We ran r²SCAN on hexagonal MoTiGe₂ in No. 187 and found that its cell parameter a is 3.041 angstrom, its lattice parameter c is 7.947 angstrom, its crystallographic density Dx is 7.543 g/cm³, its mean distance to the closest neighbouring atom is 2.631 angstrom and its mean bond length at the Ge site for 12-fold coordination is 2.846 angstrom.

We ran DFT-LDA on triclinic CuCoAs₄ in No. 2 and found that its DOS near EF (about ±0.4 eV) is 0.306 states/eV per atom.

When hexagonal PbSnTa₂S₄ in No. 187 (2/2 superlattice) is calculated with GGA-PBEsol (remark: doubtful), the DOS near EF (about ±0.4 eV) is 0.314 states/eV per atom.

We ran GGA-PBE on orthorhombic ordered AlSb₀.₅As₀.₅ in No. 26 (1/1 superlattice) and found that its atomic volume is 27 Å³/atom.

We ran GGA-PBEsol on Mo4S2Se5Te in P3m1 (remark: doubtful: it includes the strain energy of another functional's geometry) and found that its ΔEf is -0.7 eV per atom.

We ran mBJ on monoclinic Fe₂TeSeS₂ in No. 6 (1/1 superlattice) (remark: doubtful) and found that its electron effective mass m* is 1.48 m_0.

We ran r²SCAN on monoclinic AlGaO₃ in No. 8 and found that its hole effective mass (harmonic mean over directions) is 3.617 m_0.

We ran r²SCAN on rhombohedral Ni₂Pd₂Co in No. 160 and found that its DOS near EF (about ±0.4 eV) is 1.075 states/eV per atom, its spin polarisation near the Fermi level is -71.34 % and its highest spin magnetic moment among all atomic sites is 2.017 Bohr magnetons.

We ran MACE-MPA-0 (machine-learned potential) on rhombohedral GaAlCO in No. 160 (4/4 superlattice) and found that its atomic volume is 12 Å³/atom.

When a sheet of MoSe2 is calculated with PBE+D3(BJ), the ionization potential is 5.3 eV.

We ran GGA-PBEsol on monoclinic ordered Cd₀.₂₅Mg₀.₇₅Se in No. 8 and found that its hole effective mass (harmonic mean over directions) is 0.433 m_0.

We ran DFT-LDA on tetragonal ZnBiHf in No. 123 (1/1 superlattice) (remark: doubtful: it includes the strain energy of another functional's geometry) and found that its ΔEf is 0.0 eV per atom.